DFT results

formula, symmetry, theory, density ρ [g/cc], decomposition energy (negative if stable) [meV atom⁻¹], atomization energy per atom [eV atom⁻¹], total DOS at the Fermi energy [per eV per atom]
ScNiB4, Cmmm, DFT-r2SCAN, 4.66, -35, 6.18, 0.31